DFT results

(1 0 0) Ag3Cu surface (space group No. 129), 8.5 Å thick by r2SCAN -> avg. NN distance r_NN 2.676 Å, separation of the film's two opposite outermost atomic planes 7.171 Å, closest atom–atom distance 2.403 Å
Ba5Sr2 (space group R-3m), (11-20) surface, 10.2 Å film by PBEsol -> density of states within about 0.2 eV of the Fermi energy 1.252 states/eV per atom
In5GaTeSe5 (space group No. 8), atomically thin sheet, 2 monolayers by HSE06+D3 -> cleavage energy E_cl 0.18 J m-2
SrAlSiN3 (space group No. 4), neutral Vac_Si, 48-atom supercell, referenced to the pure elements by r2SCAN -> formation enthalpy 11.02 eV
Cu5In (space group No. 65) by PBEsol -> density of states within about 0.4 eV of the Fermi energy 0.309 states/eV per atom
BaSr8As6 (space group No. 148), neutral Ba_Sr (12-fold site), 30-atom supercell, referenced to the pure elements by r2SCAN (remark: doubtful: it includes the strain energy of another functional's geometry) -> formation enthalpy 0.04 eV
ε-FeSi (space group P213), Ti substituting for Fe, 25% Ti by PBEsol+DMFT -> max. long-lived d moment (PM state) 0.246 Bohr magnetons, maximum instantaneous local moment of a d shell 1.674 Bohr magnetons
Pb2STe (space group No. 166) by r2SCANh -> computed largest energy gap near the Fermi level 1.158 eV, computed E_LUMO − E_HOMO 1.158 eV
(10-11) AlB2-type HfB2 surface (space group No. 191), 19.2 Å thick by r2SCAN+SOC -> work function 4.29 eV [experiment: HfB2 (P6/mmm): work function 3.6 eV (298 K)]
HfW2C2 (space group No. 166), Si_C, 1-in-14 replacement by r2SCAN -> a 3.159 Å, c-axis lattice parameter 22.16 Å, mean distance between the dopant and its 6 nearest neighbours 2.563 Å, change in average atomic volume 3.487 %
V4AuAlC2 (space group No. 187), neutral Au_Al, 32 atoms per supercell by r2SCAN+SOC -> density of states within about 0.4 eV of the Fermi energy 0.553 states/eV per atom
Sr3BiO6 (space group No. 148) by MACE-MPA-0 (machine-learned potential) -> formation energy from the elements -2.18 eV/atom